DFT results

[r²SCAN] Rh4SiAs3 (space group Pm): small-sphere absorption in water over the 400–700 nm range = 11 μm²/μm³, small-sphere absorption in water over the 700–1350 nm range = 4.2 μm²/μm³
[r²SCAN] IrPt2Zn8 (space group #71): width of the hyperbolic frequency range = 0.00 eV, average interband contribution to Im(ε) in the 800–2500 nm range = 29
[r²SCAN] ZrTaNb2 (space group #123): real part of the relative permittivity at 633 nm = -8.4, ε2 at 633 nm = 13
[r2SCAN+rVV10] Sr2AgTe3 (space group #63): unscreened intraband plasma energy = 1.85 eV, minimum unscreened ħω_p over polarizations = 1.31 eV, position of the lowest plasmon resonance = 13.12 eV, αs (opaque sample) = 74 %, luminous transmittance T_lum for a 10 nm thin film = 91 %, width of the hyperbolic frequency range = 0.00 eV
[r²SCAN] Ag4BiP10 (space group #160): n(Ag 4d) per atom summed over filled states = 9.8, mean energy of the filled silver 4d states measured from the Fermi level = -5.05 eV, n(Bi 6s) per atom summed over filled states = 1.9, mean energy of the filled bismuth 6s states measured from the Fermi level = -11.52 eV, n(Bi 6p) per atom summed over filled states = 2.9, mean energy of the filled bismuth 6p states measured from the Fermi level = -3.90 eV
[HSE06] ytterbium dihydride (space group #225): theoretical band-gap energy = 0.00 eV
[r²SCAN] Ca3USc2P6 (space group #12): me* along b = 4.9 m_e, electron effective mass me* at 4° from c = 6.7 m_e, mn* at 4° to the bc-plane normal = 7.2 m_e
[HSE06] C6H18AsCl2NSi2 (space group #2): theoretical smallest valence-to-conduction band separation at the same k-point = 4.84 eV, theoretical SOC-corrected band gap = 4.81 eV
[r²SCAN] YAlSn (space group #63): rigidity modulus = 40.4 GPa, Young's modulus (Y) = 102 GPa, Poisson's ratio = 0.26, calculated density = 5.50 g/cc, bulk modulus B = 71.2 GPa, Ranganathan–Ostoja-Starzewski anisotropy index = 0.78
[r²SCAN] dinickel boride (space group #62): Ni-3d N(EF) per eV per Ni atom = 0.63, B-2p N(EF) per eV per B atom = 0.26
[r2SCAN+rVV10] NaTlCl3 (space group #146): electron effective mass mn* (density of states) = 7.7 m_e, conduction-band effective DOS at room temperature = 5.3e+20 cm⁻³, energy offset of the second conduction band from the first = 2.89 eV, hole mass = 3.5 m_e, valence band DOS mass = 8.7 m_e, Nv at room temperature = 6.4e+20 cm⁻³
[r²SCAN] Gd2Ni12P7 (space group #174): stiffness coefficient c11 = 303 GPa, stiffness coefficient c12 = 141 GPa, stiffness coefficient c13 = 122 GPa, stiffness coefficient c33 = 274 GPa, stiffness coefficient c44 = 73.9 GPa